Calculated properties

## CdZn3S3Se (R3m)
WC results
hole conductivity effective mass (directional harmonic mean): 0.349 m0

## InGa2AsP2 (Cc)
DFT (PBEsol) results
hole conductivity effective mass (directional harmonic mean): 0.145 m0
G_VRH: 41.65 GPa
Young's modulus E in the Hill approximation: 105.0 GPa
frequency of the highest optical mode at Γ in the computed cell: 360.1 1/cm
ΔH_mix relative to Ga3AsP2 (Cc) and In3AsP2 (Cc): 14.13 meV/atom
Poisson's ratio (Hill): 0.260

## CdMgAlGa3O8 (R3m)
DFT (PBEsol) results
remark: doubtful
hole conductivity effective mass (directional harmonic mean): 1.118 m0

## In2Al3As5 (R3m)
DFT (PBEsol) results
hole conductivity effective mass (directional harmonic mean): 0.133 m0
G_VRH: 33.36 GPa
Young's modulus E in the Hill approximation: 85.41 GPa
C11: 115.4 GPa
C12: 42.27 GPa

## WMoS2Se2 (Cm), 2D sheet, 1 layer
r2SCAN meta-GGA results
hole conductivity effective mass (directional harmonic mean): 0.529 m0

## thallium aluminum indium selenide (Tl2AlInSe4) (I-42m)
DFT (PBEsol) results
hole conductivity effective mass (directional harmonic mean): 0.453 m0
G_VRH: 15.35 GPa
Young's modulus E in the Hill approximation: 39.73 GPa
frequency of the highest optical mode at Γ in the computed cell: 347.3 1/cm
Poisson's ratio (Hill): 0.294
longitudinal acoustic velocity (polycrystalline average): 2.765 km/s

## Ca2TiGeN4 (I-4)
TPSS results
hole conductivity effective mass (directional harmonic mean): 2.012 m0

## WSSe (P-3m1), sheet, 3 layers
PBE+D3(BJ) results
hole conductivity effective mass (directional harmonic mean): 0.673 m0